Ag2PbCuBr6 (P1) by r²SCAN+U+rVV10 => average Bader charge of Ag 0.55 e, average Bader charge of Pb 1.19 e, average Bader charge of Cu 0.76 e, average Bader charge of Br -0.51 e
KCd4P3 (R-3m) by HSE06 hybrid DFT => calculated direct gap E_g^dir 0.62 eV, calculated electronic band gap E_g with SOC included 0.60 eV
BaMgPt2Zn (I-4m2) by r2SCAN meta-GGA => ρλ along the worst axis 21.8 ×10⁻¹⁶ Ω m²
SrAu5Si2Bi (P4/mmm) by r2SCAN meta-GGA => number of 5d electrons per gold atom in filled states 9.7, barycentre of the filled part of the Au 5d band referenced to the Fermi energy -4.94 eV, number of 3p electrons per silicon atom in filled states 3.3, barycentre of the filled part of the Si 3p band referenced to the Fermi energy -3.66 eV, number of 6s electrons per bismuth atom in filled states 1.9, barycentre of the filled part of the Bi 6s band referenced to the Fermi energy -11.21 eV
NbRu2Zn (P4/mmm) by r2SCAN meta-GGA => formation energy from the elements -0.32 eV per atom
CsSBr2 (C2) by r²SCAN+rVV10 shifted to the HSE06 gap => calculated absorption onset relative to the band gap 0.00 eV, direct absorption onset at α = 10 μm⁻¹ 2.98 eV, 589 nm absorption coefficient due to k-conserving transitions 0.00 per μm, ideal solar cell efficiency for a 0.5 μm thick absorber with direct absorption only 5.7 %
K3AlP2 (P-1) by r²SCAN+rVV10 => average Bader charge of K 0.75 e, average Bader charge of Al 2.02 e, average Bader charge of P -2.14 e
Gd6NiSi2S14 (P3) by r2SCAN meta-GGA => formation energy from the elements -1.82 eV per atom